[HSE06 hybrid DFT] BeAlSiO4(OH) in P2_1/c: calculated E_gap = 7.57 eV
[HSE06 hybrid DFT] NiAsO3 in P-31m: calculated E_gap = 3.45 eV
[HSE06 hybrid DFT] CsLiCl2 in C2/c: calculated E_gap = 6.53 eV
[r2SCAN+rVV10] In3AlAs4 in P-43m: calculated E_gap = 0.00 eV
[r2SCAN meta-GGA] Sc2OSe2 in Pnma: calculated E_gap = 1.52 eV
[r2SCAN meta-GGA] Sc3In3Ga2TaO14 in P321, NSP calculation: calculated E_gap = 0.00 eV
[r2SCAN meta-GGA] Ca4As2S in I-42d: calculated E_gap = 2.02 eV
[HSE06 with spin-orbit coupling] BeSnSb2 in I-42d: calculated E_gap = 0.28 eV